First-principles data

compound & symmetry & theory & remark & enthalpy of formation [eV/atom] \\
\hline
MoTa3 & Cmcm & MACE-MPA-0 (machine-learned potential) & - & -0.1 \\
RhTa & P4/nmm & PBEsol & - & -0.4 \\
NbAlPb2O6 & Fm-3m & PBEsol & - & -2.2 \\
Al2CaC2 & P-3m1 & MACE-MPA-0 (machine-learned potential) & - & -0.3 \\
Co4P4Se3S & R3 & PBEsol & - & -0.6 \\
AlZn2Cd4 & I4/mmm & vdW-DF-cx & doubtful: it relaxed to a cell whose proportions differ from the given one's by over 8% & 0.2 \\
Cd2HgZnSTe3 & Amm2 & LDA & - & -0.3 \\
TiFeNiAl & F-43m & LAK & doubtful: it includes the strain energy of another functional's geometry & -0.4 \\
In4PN2Sb & P-4m2 & MACE-MPA-0 (machine-learned potential) & - & 0.1 \\
Bi2ZrCu2 & P-3m1 & r2SCAN & - & -0.1 \\
YBa2AsO6 & Fm-3m & PBEsol & - & -2.7 \\
PtSe2Br6 & P-1 & rev-vdW-DF2 & - & -0.4 \\
TiW4Ta & Cmm2 & vdW-DF2 & - & 0.0 \\
CdMgK2As2 & P-4m2 & WC & - & -0.6 \\
TaScO4 & I-4m2 & OFR2 & - & -3.3 \\
Na2Mg2SbBi & P4mm & HSE06 & - & -0.6 \\
HgIn4P4Se & R3m & r2SCAN & - & -0.4 \\
Li2Rb2SSe & P4mm & BLYP & - & -1.4 \\
ZrVWSi6 & Fmm2 & optB88-vdW & doubtful: it includes the strain energy of another functional's geometry & -0.2 \\
AuCo4Sc & F-43m & SevenNet-0 (machine-learned potential) & - & -0.2 \\
AlZn7 & Fm-3m & PET-MAD-S 1.6 (machine-learned potential) & - & 0.0 \\
GaHg2CuS4 & I-4 & PBEsol & - & -0.4 \\
GaPtGe & F-43m & LDA & - & -0.5 \\
BaSrPb2Br8 & P-1 & vdW-DF2 & - & -1.9 \\